Calculated properties

Formula; Case; Theory; Remark; Result
disordered RuO2 layer on Ru(0001), with 3.8 OH per nm² (a model of ruthenium's native oxide); butanethiol adsorbed, 1.57 nm² cell; transition-state theory on r2SCAN+rVV10; "not checked against measurements; one patch of a glass that a learned potential made"; "Arrhenius E_des for intact molecular desorption at 250 °C 1.64 eV; log10 A (s⁻¹), molecular desorption, 250 °C 18.8; base-10 logarithm of the rate constant for desorption of the intact molecule in s⁻¹ at 150 °C -0.8; base-10 logarithm of the rate constant for desorption of the intact molecule in s⁻¹ at 250 °C 3.0; base-10 logarithm of the rate constant for desorption of the intact molecule in s⁻¹ at 350 °C 5.5; base-10 logarithm of the rate constant for desorption of the intact molecule in s⁻¹ at 450 °C 7.3"
transition state of the gas-phase protolysis Cu(acac)2 + HCl → Cu(acac)Cl + Hacac; "doublet path; Hacac: acetylacetone (enol), acac: acetylacetonate"; ωB97X-D3(BJ); -; "absolute frequency of the imaginary mode 69 cm^-1; Hirshfeld group charge Q of the atoms originating from the first reactant 0.34 e; net spin population on the first reactant fragment 1.00"
amorphous In-Ga-Zn-O (In:Ga:Zn = 4:1:1); "O atom (neighbours Ga at 1.88 Å (which has 4 O), In at 2.10 Å (5 O), In at 2.11 Å (4 O); 2.62 Å from the defect) at an O vacancy (charge 0; the missing O was bonded to 4 In; nearest metals In at 1.7 Å, In at 1.9 Å, In at 2.4 Å, In at 2.7 Å and In at 3.5 Å)"; r2SCAN; "not checked against measurements; a learned potential made the glass; with the core hole its sign may differ"; "initial-state contribution to the O 1s binding energy shift from the average over O atoms in the defect-free film 0.61 eV; initial-state O 1s core-level binding energy shift relative to the same atom in the defect-free structure 0.65 eV"
gas-phase ion-pair formation e⁻ + WOCl4(NCMe) → WOCl4⁻ + MeCN⁺ + e⁻; NCMe: acetonitrile; B2GP-PLYP-D3(BJ)//ωB97X-D3(BJ); not checked against measurements; 0 K thermochemical threshold energy 9.34 eV